Computed values

r2SCAN+D3(BJ) run on TeSO₄ [C2/c, no. 15], at 8 GPa finished: atomic volume = 13.8 A^3/atom
PET-OMat-S (machine-learned potential) run on Cs₃RbOI₂ [Immm, no. 71], ε_biax = +2% in the (001) plane finished: atomic volume = 48.9 A^3/atom